First-principles data

r2SCAN+rVV10 gives a surface Hf atom (bonded to 6 O, and to O of the adsorbate; 3.3 Å below the adsorbate-free surface's top heavy atom) beside intact adsorbed benzaldehyde on amorphous HfO2 bearing 6.7 OH groups per square nanometer (θ = 0.84 nm⁻²) (remark: one small patch, and a learned potential made the glass) a Hf-O bond length (min) of 2.01 Å, a Hf-O bond length (max) of 2.28 Å and a surface–adsorbate Hf–O bond length of 2.36 Å.